| formula | symmetry | system | method | remark | result | expt. |
|---|---|---|---|---|---|---|
| Rh2Ni | Immm, No. 71 | - | DFT-r2SCAN | - | density of states N(E) averaged over approximately E_F ± 0.2 eV 1.581 states/eV per atom; Fermi-surface average of v_F 2.870 10⁵ m/s | - |
| TbCuIn | P-62m | - | DFT-PBEsol | - | density of states N(E) averaged over approximately E_F ± 0.2 eV 2.826 states/eV per atom; spin polarization near the Fermi level -83.51 %; max. atomic spin moment m_s 5.897 Bohr magnetons | - |
| WNb2TaC4 | Pmm2, No. 25 | +4.5% biaxial (001) strain at constant perpendicular cell length | DFT-PBE | - | density of states N(E) averaged over approximately E_F ± 0.2 eV 0.720 states/eV per atom | - |
| HfTaSi | Ima2 | - | optB88-vdW | - | density of states N(E) averaged over approximately E_F ± 0.2 eV 0.534 states/eV per atom | - |
| Au4VO4 | I-42m | +3% uniaxial strain along [001] | DFT-PBE | - | density of states N(E) averaged over approximately E_F ± 0.2 eV 0.351 states/eV per atom | - |
| ordered Mn3In0.5Ga0.5C | Fm-3m, No. 225 | ferromagnetic | DFT-PBEsol | - | density of states N(E) averaged over approximately E_F ± 0.2 eV 0.787 states/eV per atom; spin polarization near the Fermi level -39.10 %; max. atomic spin moment m_s 1.397 Bohr magnetons | - |
| Al3Ag2Co2 | Cm, No. 8 | under uniaxial strain of +2% in the [001] direction, other dimensions fixed | DFT-PBE | - | density of states N(E) averaged over approximately E_F ± 0.2 eV 0.498 states/eV per atom; energy difference ΔE with respect to the unstrained lattice 2.715 meV/atom; uniaxial stress σ (positive in tension) 2.986 GPa | - |
| TiW7 | Cmmm | - | r2SCAN+SOC | - | density of states N(E) averaged over approximately E_F ± 0.2 eV 0.524 states/eV per atom | - |
| cubic PbVO3 | Pm-3m | - | WC | - | density of states N(E) averaged over approximately E_F ± 0.2 eV 0.381 states/eV per atom | - |
| LuPrSn6 | P4/mmm | +1.6% biaxial strain in the (001) plane, other dimensions held | DFT-r2SCAN | - | density of states N(E) averaged over approximately E_F ± 0.2 eV 0.728 states/eV per atom; spin polarization near the Fermi level 36.91 %; max. atomic spin moment m_s 2.203 Bohr magnetons | - |
| AgLi | Pm-3m, No. 221 | at the lattice parameters of ScAg | DFT-PBEsol | - | density of states N(E) averaged over approximately E_F ± 0.2 eV 0.304 states/eV per atom; Fermi-surface average of v_F 8.982 10⁵ m/s | - |
| MoHfS5 | I4mm, No. 107 | - | DFT-PBEsol | - | density of states N(E) averaged over approximately E_F ± 0.2 eV 0.536 states/eV per atom | - |
| Fe3VN | P4/mmm, No. 123 | (110) biaxial strain, ε = -1.5% | DFT (LDA) | - | density of states N(E) averaged over approximately E_F ± 0.2 eV 1.039 states/eV per atom; spin polarization near the Fermi level 12.54 %; max. atomic spin moment m_s 2.095 Bohr magnetons | - |
| OsCaBa2O6 | Fm-3m, No. 225 | (111) biaxial strain, ε = +1.5% | revPBE | - | density of states N(E) averaged over approximately E_F ± 0.2 eV 0.463 states/eV per atom; spin polarization near the Fermi level 89.33 %; max. atomic spin moment m_s 0.841 Bohr magnetons; energy difference ΔE with respect to the unstrained lattice 3.666 meV/atom; ⟨σ_∥⟩ (tension positive) 2.489 GPa | - |
| TiHfC | R3m, No. 160 | +1.5% biaxial (10-10) strain at constant perpendicular cell length | DFT-PBE | - | density of states N(E) averaged over approximately E_F ± 0.2 eV 0.639 states/eV per atom; Fermi-surface average of v_F 3.056 10⁵ m/s; energy difference ΔE with respect to the unstrained lattice 6.757 meV/atom; ⟨σ_∥⟩ (tension positive) 4.568 GPa | - |
| TaNb4CN4 | Amm2 | +1.5% shear strain between [010] and [100] | DFT-PBE | - | density of states N(E) averaged over approximately E_F ± 0.2 eV 0.334 states/eV per atom; energy difference ΔE with respect to the unstrained lattice 1.444 meV/atom; tangential stress 2.800 GPa | - |
| WC-type molybdenum monophosphide | - | at p = 10 GPa | DFT-PBEsol | - | density of states N(E) averaged over approximately E_F ± 0.2 eV 0.354 states/eV per atom; Fermi-surface average of v_F 6.712 10⁵ m/s | - |
| TaNbN2 | P-6m2 | at 6 GPa | revTPSS | - | density of states N(E) averaged over approximately E_F ± 0.2 eV 0.067 states/eV per atom | - |
| SnCoCuAg | F-43m, No. 216 | - | DFT-PBE | - | density of states N(E) averaged over approximately E_F ± 0.2 eV 0.719 states/eV per atom; Fermi-surface average of v_F 4.194 10⁵ m/s; spin polarization near the Fermi level -41.71 %; max. atomic spin moment m_s 0.862 Bohr magnetons | - |
| AlCu | Pmmn | +3.6% biaxial strain in the (010) plane, other dimensions held | DFT-r2SCAN | - | density of states N(E) averaged over approximately E_F ± 0.2 eV 0.260 states/eV per atom; Fermi-surface average of v_F 8.676 10⁵ m/s; energy difference ΔE with respect to the unstrained lattice 27.06 meV/atom; ⟨σ_∥⟩ (tension positive) 8.451 GPa | - |
| TlSc3 | Pm-3m, No. 221 | - | DFT-r2SCAN | - | density of states N(E) averaged over approximately E_F ± 0.2 eV 1.957 states/eV per atom; Fermi-surface average of v_F 1.616 10⁵ m/s; shear modulus (VRH average) 27.11 GPa; polycrystalline Young's modulus (Hill) 71.26 GPa; second-order elastic constant C11 89.94 GPa; second-order elastic constant C12 51.02 GPa | - |
| Al3NiPtMo | Amm2, No. 38 | under uniaxial strain of +2.4% in the [100] direction | SCAN | - | density of states N(E) averaged over approximately E_F ± 0.2 eV 0.411 states/eV per atom | - |
| SnNiCuIn | F-43m, No. 216 | - | DFT-PBEsol | - | density of states N(E) averaged over approximately E_F ± 0.2 eV 0.502 states/eV per atom; Fermi-surface average of v_F 7.104 10⁵ m/s | - |
| TiNbS4 | P-6m2, No. 187 | - | GFN1-xTB (tight binding) | - | density of states N(E) averaged over approximately E_F ± 0.2 eV 1.167 states/eV per atom | - |
| Nb2Ti3N5 | R-3m, No. 166 | at p = 6 GPa | DFT-PBE | - | density of states N(E) averaged over approximately E_F ± 0.2 eV 0.423 states/eV per atom | - |
| In2Cu3Ag3 | Pm, No. 6 | - | DFT (LDA) | - | density of states N(E) averaged over approximately E_F ± 0.2 eV 0.292 states/eV per atom | - |
| ordered W0.5Mo0.5 | Cmmm, No. 65 | under uniaxial strain of +1.5% in the [001] direction | DFT-PBE | - | density of states N(E) averaged over approximately E_F ± 0.2 eV 0.535 states/eV per atom; Fermi-surface average of v_F 7.754 10⁵ m/s; uniaxial stress σ (positive in tension) 4.986 GPa | - |
| Pd5Cu3 | I4/mmm, No. 139 | - | DFT-PBE | - | density of states N(E) averaged over approximately E_F ± 0.2 eV 0.816 states/eV per atom | - |
| L12 Ni3Fe | Pm-3m | - | DFT-PBE | - | density of states N(E) averaged over approximately E_F ± 0.2 eV 0.742 states/eV per atom; spin polarization near the Fermi level -58.83 %; max. atomic spin moment m_s 2.958 Bohr magnetons | ordered moment = 3.1 μB (single crystal, for Fe, 300 K, atomically ordered, neutron scattering) |
| CoFe | P-6m2 | - | DFT (LDA) | doubtful | density of states N(E) averaged over approximately E_F ± 0.2 eV 1.852 states/eV per atom; Fermi-surface average of v_F 2.433 10⁵ m/s | - |
| B2 AlIr | Pm-3m, No. 221 | - | revTPSS | doubtful | density of states N(E) averaged over approximately E_F ± 0.2 eV 0.250 states/eV per atom; Fermi-surface average of v_F 4.783 10⁵ m/s | - |
| MoTiS4 | P-6m2, No. 187 | - | rSCAN | doubtful | density of states N(E) averaged over approximately E_F ± 0.2 eV 0.154 states/eV per atom | - |